First-principles data

When hexagonal CSb3Zr5 in P63/mcm, hexagonal is calculated with r²SCAN, the resistivity temperature coefficient α at 300 K is 0.38 % per K, the electrical resistivity at 77 K is 24 μΩ-cm, the 300 K resistivity of a 8 nm line along the most conductive of the three axes is 110 μΩ-cm, the current-weighted average electron MFP ⟨ℓ⟩ at 300 K is 1.9 nm, the Drude lifetime τD at T = 300 K is 6.2 fs and the electron thermal conductivity ke at 300 K (WF law) is 4.6 W m⁻¹ K⁻¹.
We ran r²SCAN on NaZn13-type BaCu13 and found that its resistivity temperature coefficient α at 300 K is 0.36 % per K, its electrical resistivity at 77 K is 1.2 μΩ-cm, its current-weighted average electron MFP ⟨ℓ⟩ at 300 K is 19 nm, its Drude lifetime τD at T = 300 K is 25 fs, its electron thermal conductivity ke at 300 K (WF law) is 100 W m⁻¹ K⁻¹ and its unscreened plasma energy ħω_pl is 5.3 eV.
When fcc Ir in Fm-3m, cubic is calculated with r²SCAN, the resistivity temperature coefficient α at 300 K is 0.36 % per K, the electrical resistivity at 77 K is 0.69 μΩ-cm, the 300 K resistivity of a 8 nm line along the most conductive of the three axes is 10 μΩ-cm, the current-weighted average electron MFP ⟨ℓ⟩ at 300 K is 8.6 nm, the Drude lifetime τD at T = 300 K is 8.9 fs and the electron thermal conductivity ke at 300 K (WF law) is 160 W m⁻¹ K⁻¹.
When Heusler GeLiNi2 is calculated with r²SCAN, the resistivity temperature coefficient α at 300 K is 0.36 % per K, the electrical resistivity at 77 K is 1.6 μΩ-cm, the 300 K resistivity of a 8 nm line along the most conductive of the three axes is 20 μΩ-cm, the current-weighted average electron MFP ⟨ℓ⟩ at 300 K is 10 nm, the Drude lifetime τD at T = 300 K is 12 fs and the electron thermal conductivity ke at 300 K (WF law) is 77 W m⁻¹ K⁻¹.
When 2H-Ag is calculated with r²SCAN, the resistivity temperature coefficient α at 300 K is 0.35 % per K, the electrical resistivity at 77 K is 0.38 μΩ-cm, the 300 K resistivity of a 8 nm line along the most conductive of the three axes is 9.5 μΩ-cm, the current-weighted average electron MFP ⟨ℓ⟩ at 300 K is 45 nm, the Drude lifetime τD at T = 300 K is 29 fs and the electron thermal conductivity ke at 300 K (WF law) is 380 W m⁻¹ K⁻¹.
We ran PBEsol+SOC on tetragonal InTa2Ti2 in I4/mmm, tetragonal and found that its resistivity temperature coefficient α at 300 K is 0.36 % per K, its electrical resistivity at 77 K is 4.9 μΩ-cm, its 300 K resistivity of a 8 nm line along the most conductive of the three axes is 27 μΩ-cm, its current-weighted average electron MFP ⟨ℓ⟩ at 300 K is 3.4 nm, its Drude lifetime τD at T = 300 K is 8.3 fs and its electron thermal conductivity ke at 300 K (WF law) is 24 W m⁻¹ K⁻¹.
We ran r²SCAN on tetragonal Ca5Cu2Ga in I4/mcm, tetragonal and found that its resistivity temperature coefficient α at 300 K is 0.35 % per K, its electrical resistivity at 77 K is 12 μΩ-cm, its 300 K resistivity of a 8 nm line along the most conductive of the three axes is 88 μΩ-cm, its current-weighted average electron MFP ⟨ℓ⟩ at 300 K is 5.6 nm, its Drude lifetime τD at T = 300 K is 14 fs and its electron thermal conductivity ke at 300 K (WF law) is 13 W m⁻¹ K⁻¹.
We ran r²SCAN on B2 YIn in Pm-3m and found that its resistivity temperature coefficient α at 300 K is 0.34 % per K, its electrical resistivity at 77 K is 5.9 μΩ-cm, its 300 K resistivity of a 8 nm line along the most conductive of the three axes is 53 μΩ-cm, its current-weighted average electron MFP ⟨ℓ⟩ at 300 K is 8.7 nm, its Drude lifetime τD at T = 300 K is 12 fs and its electron thermal conductivity ke at 300 K (WF law) is 26 W m⁻¹ K⁻¹.